DFT results

DFT (r2SCAN) run on HgZn4S4Se in Imm2 finished: computed band gap = 1.5 eV